Calculated properties

crystal & symmetry & case & functional & remark & result \\
\hline
short-circuited metal-ferroelectric-metal capacitor of P4mm PbTiO$_{3}$(001) with VO$_{2}$-terminated SrVO$_{3}$(001) as the metal & - & t$_{FE}$ = 17 cation layers, PbO-terminated, cubic perovskite SrVO$_{3}$ strained to the FE lattice, sharp interfaces, single domain & spin-polarized r2SCAN+rVV10 on geometries relaxed without spin & the same calculation in HSE06 missed its lab check; carriers spilled into the film in r2SCAN+rVV10, so barriers and fields reflect a pinned band edge, not the interface & electron barrier (interface that the polarization points away from) 0.81 eV; electron barrier (interface that the polarization points toward) -0.45 eV; hole barrier (interface that the polarization points away from) 1.18 eV; hole barrier (interface that the polarization points toward) 2.44 eV \\
disilicon dinitride oxide & Cmc2$_{1}$, No. 36 & carbon substitutional on nitrogen, defect charge 0, electron spin 1/2, point symmetry ~C1 & PBEsol on HSE06 geometries & - & net spin on all the C atoms 0.73 electrons; net spin on all the N atoms 0.12 electrons; net spin on all the O atoms 0.08 electrons; net spin on all the Si atoms 0.06 electrons \\
electron-induced heterolysis Hf(GeH$_{3}$)Cl$_{3}$ → HfCl$_{3}$⁺ + GeH$_{3}$⁻ in the gas phase & - & - & B2GP-PLYP-D3(BJ)//ωB97X-D3(BJ) & not checked against measurements & thermochemical threshold energy at 0 K 9.00 eV \\
t-HfO$_{2}$ (space group P42/nmc) co-doped with 6.25% Y and 3.12% Ti on cation sites plus 1.56% compensating V_O per O site & - & zero pressure, one Hf$_{29}$Y$_{2}$TiO$_{63}$ SQS & LDA & the same calculation in r2SCAN+rVV10 missed its lab check & energy relative to the polar Pca21 phase 13.3 meV per formula unit \\
substitutional Zn on the Al site at the 180° domain wall lying in the (11-20) plane of wurtzite AlN & - & a-plane (armchair) inversion domain boundary, q = -1, one defect in every 107 Å² of boundary, no bowing during motion & LDA on r2SCAN+rVV10 geometries & not checked against measurements; uncorrected for its images' field, which can attract the wall & barrier for the wall to step through the defect (easier direction) 1.866 eV; barrier for the wall to step through the defect (harder direction) 1.866 eV; highest overall climb for the wall to pass the defect (easier direction) 2.000 eV; highest overall climb for the wall to pass the defect (harder direction) 2.000 eV \\
gaseous PtS⁺ & - & cation of: platinum monosulfide & ωB97M-V//ωB97X-D3(BJ) & - & ground-state spin multiplicity 4 \\
gas-phase ion-pair formation e⁻ + ZrF4(OMe2) → ZrF4⁻ + Me2O⁺ + e⁻ & - & - & PBE0-D3(BJ)//ωB97X-D3(BJ) & not checked against measurements & thermochemical threshold energy at 0 K 9.81 eV \\
substitutional Mg on the Mo site in freestanding 2H-MoS$_{2}$ monolayer & - & - & HSE06 & a charge is only barely stable & highest stable charge 1 e; lowest stable charge -2 e \\
clean 2×1 surface of pseudomorphic Si$_{0.75}$Ge$_{0.25}$(001) with the Si in-plane lattice parameter (in-plane strain −1.0%) & - & reaction GeH4(g) → GeH3* + H* (dissociative adsorption) at the two atoms of one dimer (bare Ge and bare Ge), cell cross-section 2.36 nm² parallel to the surface & transition-state theory on rev-vdW-DF2//r2SCAN+rVV10 & r2SCAN+rVV10 missed its lab check on barriers; one random arrangement of the alloy & log10 of the rate of crossing the barrier in s⁻¹ (from the gas at 1 Torr, per free site, 400 °C) 0.1; log10 of the rate of crossing the barrier in s⁻¹ (from the gas at 1 Torr, per free site, 600 °C) 0.9; log10 of the rate of crossing the barrier in s⁻¹ (from the gas at 1 Torr, per free site, 800 °C) 1.4; log10 of the rate of crossing the barrier in s⁻¹ (from the gas at 1 Torr, per free site, 1000 °C) 1.8; log10 of the rate constant of crossing the barrier in s⁻¹ (from the adsorbed state, 400 °C) 7.3; log10 of the rate constant of crossing the barrier in s⁻¹ (from the adsorbed state, 600 °C) 8.5 \\
reaction BCl* + H* → HCl* + B* on Mo(110) & - & - & r2SCAN+rVV10//rev-vdW-DF2 & not checked against measurements & reaction energy (each species adsorbed separately) 1.81 eV \\
reaction SiH$_{4}$* + Cl* → SiH$_{3}$* + HCl* on Si-terminated C54-TiSi$_{2}$(111) & - & - & harmonic transition-state theory on optB88-vdW//rev-vdW-DF2 & the same calculation in rev-vdW-DF2 missed its lab check on barriers; a pose with a barely broken bond is lower & log10 of the forward rate constant in s⁻¹ (200 °C, per site at unit coverages) 0.6; log10 of the forward rate constant in s⁻¹ (300 °C, per site at unit coverages) 2.3; log10 of the forward rate constant in s⁻¹ (400 °C, per site at unit coverages) 3.5 \\
clean Cu(111) vs. methylated amorphous SiO$_{2}$ as a proxy for SiOCH, with Si-CH$_{3}$ and OH densities of 2.8 and 1.4 nm⁻² & - & initial uptake of bis(ethylcyclopentadienyl)ruthenium after the inhibitor bis(dimethylamino)dimethylsilane (100 Pa; a full layer wherever it stays), precursor partial pressure 10 Pa & transition-state theory on r2SCAN+rVV10 (no better than guessing on published processes) & this method missed its lab check on sticking probabilities; first steps on ideal surfaces, not a film's selectivity; one patch of a glass that a learned potential made; the limits are for a further step that takes 1 s or no time; the slab may have a lower form; this approach missed its lab check on selectivity; uptake on Cu(111) may be too high; uptake on SiOCH may be too high & lower limit of log10 of the uptake rate on Cu(111) over that on SiOCH (150 °C) 25.7; upper limit of log10 of the uptake rate on Cu(111) over that on SiOCH (150 °C) 28.1 \\
amorphous sp²-bonded BN & - & one Kr atom, at one cell's lowest site, centred 2.87 Å from the nearest atom of the undisturbed glass, closest contact Kr to N 3.05 Å & r2SCAN on r2SCAN+rVV10 geometries & not checked against measurements; the glass is a bond-switching model & solution energy (from the free gas, negative if bound) 0.38 eV \\
Ni solute at the Σ9 (221)[1-10] STGB in fcc Cu & - & on Cu sites, solute coverage 5.21 atoms/nm² & r2SCAN & the solute's site lies off the boundary plane & shortest Ni-Cu distance 2.45 Å; shortest Ni-Ni distance 2.53 Å; Bader charge of the Ni solute -0.07 e; expansion normal to the boundary, relative to the clean one -0.04 Å \\
wurtzite AlN with Be on 8.33% of the cation sites and O on 8.33% of the anion sites & - & zero stress, one Al$_{44}$Be$_{4}$N$_{44}$O$_{4}$ SQS supercell, coherent switching path through the planar layered-hexagonal structure & r2SCAN+rVV10 & not checked against measurements & switching barrier 220.6 meV per formula unit; energy of the reversed state relative to the start, with the dopants left in place -0.7 meV per formula unit; spontaneous polarization (half the charge switched along c) 133.8 μC/cm² \\
gas-phase dissociative electron attachment e⁻ + MoO2Cl(NEtMe) → MoO2Cl + NEtMe⁻ & - & - & r2SCAN-D4//ωB97X-D3(BJ) & not checked against measurements & thermochemical threshold energy at 0 K 3.11 eV \\